Task: estimate the DD-PBE0 on HSE06 geometries result for the Mn–vacancy complex (MnGa–VGa) in wurtzite gallium mononitride (charge 0, spin 5/2, about Cs symmetry, nucleus: Ga with 4 N at 1.92 to 1.95 Å, 5.54 Å from the atom with the most spin, mean of 2 alike) (remark: may be spin-contaminated).
Answer: C<sub>Q</sub>(⁶⁹Ga) 11.2 MHz and spin-up minus spin-down electron count in the atom's Voronoi cell -0.005 electrons

Q: What does HSE give for the Li–Sn complex (LiGa–SnGa) in monoclinic gallium sesquioxide (charge 0, spin 1/2, on the Ga site with 6 O at a mean 2.00 Å and the Ga site with 6 O at a mean 2.00 Å, about C1 symmetry, nucleus: Ga with 4 O at 1.81 to 1.90 Å, 1.9 Å from the atom with the most spin)?
A: The C<sub>Q</sub>(⁶⁹Ga) is 23.9 MHz, the η is 0.47, the spin-up minus spin-down electron count in the atom's Voronoi cell is -0.005 electrons, the local s-channel spin population (PAW-sphere projection) is -0.005 electrons, the net p-electron spin within the atom's projector augmented-wave sphere is -0.010 electrons and the d-projected spin magnetization within the atom's PAW sphere is 0.006 electrons.